Simulation summary

r2SCAN predicts that rhombohedral Cu<sub>7</sub>W<sub>6</sub> in R-3m ([1-100] axis strained uniaxially by +1%) has a D(E) averaged from about 0.4 eV below to about 0.4 eV above E<sub>F</sub> of 0.660 states/eV per atom, an E<sub>strain</sub> of 0.524 meV/atom and an axial stress under uniaxial loading (tensile positive) of 1.581 GPa.

MS-B86bl predicts that triclinic NiCr<sub>3</sub>P<sub>4</sub> in P-1 (remark: not the ground state) has a D(E) averaged from about 0.4 eV below to about 0.4 eV above E<sub>F</sub> of 0.493 states/eV per atom, a spin polarization near the Fermi level of -6.47 % and a highest spin moment of any atom of 1.931 μ_B.

r2SCAN gives tetragonal VTi<sub>4</sub>Ge<sub>3</sub> in I4/mcm ([110] axis strained uniaxially by -1.2%) a D(E) averaged from about 0.4 eV below to about 0.4 eV above E<sub>F</sub> of 0.772 states/eV per atom, an E<sub>strain</sub> of 2.207 meV/atom and an axial stress under uniaxial loading (tensile positive) of -3.660 GPa.

r2SCAN gives Fe3Pt12Cu in P4/mmm (remark: not the ground state) a D(E) averaged from about 0.4 eV below to about 0.4 eV above E<sub>F</sub> of 0.758 states/eV per atom, a spin polarization near the Fermi level of -14.39 %, a Hill shear modulus of 88.83 GPa, a polycrystalline Young's modulus (Hill) of 237.9 GPa, an elastic stiffness coefficient c<sub>11</sub> of 334.7 GPa and an elastic stiffness coefficient c<sub>12</sub> of 198.7 GPa.

HSE12s gives Ir2Ga5 in C2/c a D(E) averaged from about 0.4 eV below to about 0.4 eV above E<sub>F</sub> of 0.138 states/eV per atom.

PBEsol gives TiPdGe in Pnma a D(E) averaged from about 0.4 eV below to about 0.4 eV above E<sub>F</sub> of 0.468 states/eV per atom.

PBEsol gives Sc4NiPt3Cu4Sn4 in P-43m (+1% biaxial strain in the (001) plane) a D(E) averaged from about 0.4 eV below to about 0.4 eV above E<sub>F</sub> of 0.362 states/eV per atom and an average in-plane stress (tensile positive) of 0.200 GPa.

LDA predicts that Mn3Pd7 in C2/m (spins ferromagnetic) has a D(E) averaged from about 0.4 eV below to about 0.4 eV above E<sub>F</sub> of 0.877 states/eV per atom, a spin polarization near the Fermi level of 25.53 % and a highest spin moment of any atom of 3.974 μ_B.

r²SCAN+SOC predicts that orthorhombic Bi<sub>2</sub>Zr<sub>3</sub>Sb in Cmcm has a D(E) averaged from about 0.4 eV below to about 0.4 eV above E<sub>F</sub> of 0.556 states/eV per atom.

r²SCAN+D3(BJ) predicts that Ta2Sn2S7Se in P3m1 (at 2 GPa) has a D(E) averaged from about 0.4 eV below to about 0.4 eV above E<sub>F</sub> of 0.288 states/eV per atom.

r2SCAN predicts that C8H6N2O2Te4 in P-1 (-2% biaxial strain in the (010) plane) has a D(E) averaged from about 0.4 eV below to about 0.4 eV above E<sub>F</sub> of 0.084 states/eV per atom.

r2SCAN gives cubic GaW<sub>4</sub>Te<sub>4</sub>Se<sub>4</sub> in F-43m a D(E) averaged from about 0.4 eV below to about 0.4 eV above E<sub>F</sub> of 0.608 states/eV per atom.

r²SCAN+rVV10 predicts that tetragonal Zn<sub>6</sub>Cu<sub>4</sub>PtPd in I4/mmm has a D(E) averaged from about 0.4 eV below to about 0.4 eV above E<sub>F</sub> of 0.287 states/eV per atom.

LAK gives trigonal TaSi<sub>2</sub>C<sub>3</sub> in P3m1 (under 6 GPa pressure) a D(E) averaged from about 0.4 eV below to about 0.4 eV above E<sub>F</sub> of 0.159 states/eV per atom.

HSEsol gives hexagonal Ir<sub>2</sub>BC in P-6m2 (remark: doubtful: the average over energy may be far from the value at the Fermi level itself, and can even change the other way) a D(E) averaged from about 0.4 eV below to about 0.4 eV above E<sub>F</sub> of 0.306 states/eV per atom.

WC predicts that CrZn3Se4 in P-43m (spins ferromagnetic) has a D(E) averaged from about 0.4 eV below to about 0.4 eV above E<sub>F</sub> of 0.470 states/eV per atom, a spin polarization near the Fermi level of 99.98 % and a highest spin moment of any atom of 3.251 μ_B.

LDA (VWN) gives hexagonal GaU in P-6m2 a D(E) averaged from about 0.4 eV below to about 0.4 eV above E<sub>F</sub> of 1.975 states/eV per atom.

rSCAN gives tetragonal Ta<sub>3</sub>As<sub>2</sub> in P4/m (same cell size and shape as V<sub>3</sub>As<sub>2</sub>) a D(E) averaged from about 0.4 eV below to about 0.4 eV above E<sub>F</sub> of 0.400 states/eV per atom.

HSE06 predicts that tetragonal SnHf<sub>5</sub>Si<sub>2</sub> in I4/mcm has a D(E) averaged from about 0.4 eV below to about 0.4 eV above E<sub>F</sub> of 0.692 states/eV per atom.

HISS gives tetragonal SnRh<sub>4</sub>Sc<sub>2</sub>Ge in P4/nmm (remark: doubtful) a D(E) averaged from about 0.4 eV below to about 0.4 eV above E<sub>F</sub> of 0.180 states/eV per atom.

PBEsol gives orthorhombic Ag<sub>4</sub>Be<sub>2</sub>SiGeTe<sub>8</sub> in Amm2 a D(E) averaged from about 0.4 eV below to about 0.4 eV above E<sub>F</sub> of 0.252 states/eV per atom.

PBEsol gives orthorhombic CdMgB<sub>4</sub> in Pmmm a D(E) averaged from about 0.4 eV below to about 0.4 eV above E<sub>F</sub> of 0.202 states/eV per atom.

TM gives trigonal PtVS<sub>3</sub>Se in P3m1 (FM) a D(E) averaged from about 0.4 eV below to about 0.4 eV above E<sub>F</sub> of 0.378 states/eV per atom, a spin polarization near the Fermi level of 74.22 % and a highest spin moment of any atom of 1.169 μ_B.

GFN1-xTB (tight binding) predicts that trigonal Sn<sub>2</sub>C<sub>13</sub>Si in P3m1 has a D(E) averaged from about 0.4 eV below to about 0.4 eV above E<sub>F</sub> of 0.222 states/eV per atom.